Calculated properties

Compound; Space group; System; Method; Remark; Density of states within about 0.2 eV of the Fermi level [states/eV per atom]
Cu2Mg3Rh(110) slab; #123; 11.1 Å slab; PBEsol; doubtful; 0.492
BaPtZn3(010) slab; #36; 6.0 Å slab; r2SCAN; -; 0.575
AuNiSb(110) slab; #216; 4.2 Å slab; r2SCAN; -; 0.832
CuPd2Pt3(10-10) slab; #164; 9.4 Å slab; r2SCAN; -; 1.457